Computed values

crystal & space group & functional & result \\
\hline
ThInPo & I4/mmm & DFT (r2SCAN) & signed distance to the hull of all other phases (positive above) 12 meV atom⁻¹; D(E$_{F}$) 0.57 per eV per atom \\
Ca3La8N9H2 & C2/m & r²SCAN+rVV10 & signed distance to the hull of all other phases (positive above) 14 meV atom⁻¹ \\
Ag1 Cu1 O2 & C2/m & DFT (r2SCAN) & signed distance to the hull of all other phases (positive above) 28 meV atom⁻¹; D(E$_{F}$) 0.15 per eV per atom \\
B2 C2 La1 Th1 & P2/m & DFT (r2SCAN) & signed distance to the hull of all other phases (positive above) 34 meV atom⁻¹; D(E$_{F}$) 0.39 per eV per atom \\
Ca1 H1 O4 P1 & Cc & DFT (r2SCAN) & signed distance to the hull of all other phases (positive above) 36 meV atom⁻¹ \\
MoIrPd & P2/m & DFT (r2SCAN) & signed distance to the hull of all other phases (positive above) 35 meV atom⁻¹; crystal binding energy relative to isolated atoms 5.83 eV/atom; D(E$_{F}$) 0.79 per eV per atom \\
N2 O1 Zr2 & Iba2 & DFT (r2SCAN) & signed distance to the hull of all other phases (positive above) -20 meV atom⁻¹; crystal binding energy relative to isolated atoms 7.17 eV/atom \\
Al1 C1 O1 Sc1 & P3m1 & r²SCAN+rVV10 & signed distance to the hull of all other phases (positive above) 11 meV atom⁻¹ \\
CoNiGa3 & P3m1 & DFT (r2SCAN) & signed distance to the hull of all other phases (positive above) 15 meV atom⁻¹ \\
Cu2 Se3 Si1 & Cc & r²SCAN+rVV10 & signed distance to the hull of all other phases (positive above) 30 meV atom⁻¹; crystal binding energy relative to isolated atoms 3.86 eV/atom \\
Ir1 Se1 Te1 & Pnma & DFT (r2SCAN) & signed distance to the hull of all other phases (positive above) 21 meV atom⁻¹; D(E$_{F}$) 0.24 per eV per atom \\
CoNi2Cu2 & R-3m & DFT (r2SCAN) & signed distance to the hull of all other phases (positive above) 30 meV atom⁻¹; D(E$_{F}$) 0.76 per eV per atom \\
La8 Sb7 & Fm$\bar{3}$m & DFT (r2SCAN) & signed distance to the hull of all other phases (positive above) 51 meV atom⁻¹ \\
Bi1 Na1 O3 & R3c & DFT (r2SCAN) & signed distance to the hull of all other phases (positive above) 44 meV atom⁻¹ \\
Au1 I4 Li1 O12 & P$\bar{1}$ & DFT (r2SCAN) & signed distance to the hull of all other phases (positive above) 16 meV atom⁻¹ \\
Al1 In1 S3 & C2/m & hybrid DFT (HSE06) & signed distance to the hull of all other phases (positive above) 38 meV atom⁻¹ \\
B4 Os3 Re1 & P$\bar{6}$m2 & DFT (r2SCAN) & signed distance to the hull of all other phases (positive above) 20 meV atom⁻¹; D(E$_{F}$) 0.26 per eV per atom \\
Br6 Cd1 Rb2 & P2$_{1}$/c & r²SCAN+rVV10 & signed distance to the hull of all other phases (positive above) 37 meV atom⁻¹ \\
Al2 La1 Pd3 & P6/mmm & DFT (r2SCAN) & signed distance to the hull of all other phases (positive above) 15 meV atom⁻¹; D(E$_{F}$) 0.50 per eV per atom \\
NaAl3Ti2O9 & R-3 & DFT (r2SCAN) & signed distance to the hull of all other phases (positive above) 74 meV atom⁻¹ \\
H6 Os1 Zn2 & P2$_{1}$/c & DFT (r2SCAN) & signed distance to the hull of all other phases (positive above) -17 meV atom⁻¹ \\
As1 P1 Rh6 Si1 & I4mm & DFT (r2SCAN) & signed distance to the hull of all other phases (positive above) 7 meV atom⁻¹; D(E$_{F}$) 0.42 per eV per atom \\
Mg1 O7 P2 Sr1 & P2$_{1}$ & r²SCAN+rVV10 & signed distance to the hull of all other phases (positive above) 37 meV atom⁻¹ \\
Ge1 La2 Pt1 & Amm2 & DFT (r2SCAN) & signed distance to the hull of all other phases (positive above) 29 meV atom⁻¹; D(E$_{F}$) 0.39 per eV per atom \\